Calculated properties

- gaseous MnO3Cl⁻, doublet, anion of: chlorotrioxomanganese: ωB97X-D3(BJ) largest O-Mn-O angle 118 degrees